Computed values

indium phosphide, Cl(P) center, uncharged, Cl shifted off its lattice site, akin to an interstitial next to a vacancy, 1E20 defects per cm³ by r2SCAN + T-matrix and Boltzmann transport (remark: this method missed its lab check; rough, as an atom is too loosely held to be harmonic) -> lattice thermal conductivity κ_L at 200 K 17.5 W/(m·K), lattice thermal conductivity κ_L at 400 K 11.3 W/(m·K), lattice thermal conductivity κ_L at 600 K 8.49 W/(m·K)